{"compound": "underdense amorphous InGaZnO4 of density 4.75 g/cm³", "system": "In atom (neighbours O at 2.01, 2.06, 2.07 and 2.10 Å; nearest metal Zn at 3.25 Å; 4.76 Å from the defect) at an O vacancy (charge +1; the missing O was bonded to 2 In and 1 Ga; nearest metals Ga at 1.7 Å, In at 2.3 Å, In at 2.3 Å, Ga at 3.3 Å and Zn at 3.3 Å)", "method": "r²SCAN", "remark": "a learned potential made the glass; this form is never the stable one in HSE06", "s-like net spin within the atom's PAW radius [electrons]": 0.007, "l = 1 projected spin population in the atom's PAW augmentation sphere [electrons]": 0.003, "net spin of d character in the atom's projector augmented-wave sphere [electrons]": 0.001}
{"compound": "CH3CHCH2* on Si-terminated Mo3Si(110)", "method": "rev-vdW-DF2", "remark": "this method missed its lab check", "adsorption energy (negative values indicate binding) [eV]": -0.76, "formation energy w.r.t. CH4(g) + H2(g) [eV]": 2.08}
{"compound": "cubic Cu", "space_group": "Fm-3m, cubic", "system": "pair of boron interstitials, periodic simulation cell of 108 sites", "method": "RPBE on rescaled r²SCAN geometries", "remark": "not checked against measurements; the lone B has another site of nearly the same energy; the interaction reaches far, so further shells and periodic images may matter; only an order of magnitude, with no vibrational entropy", "log₁₀ K_pair at 100 °C (dilute-limit equilibrium ratio of pair concentration to the product of isolated-solute concentrations, all per host atom)": 5.8, "log₁₀ K_pair at 400 °C (dilute-limit equilibrium ratio of pair concentration to the product of isolated-solute concentrations, all per host atom)": 3.6}
{"compound": "cubic RuAl", "space_group": "Pm-3m, cubic", "system": "substitutional silver impurity at the ruthenium site", "method": "optB86b-vdW on r²SCAN geometries", "remark": "not checked against measurements", "E_sol(Ag), μ_Ag = E_bulk(Ag), μ_Ru = E_bulk(Ru) [eV]": 0.51}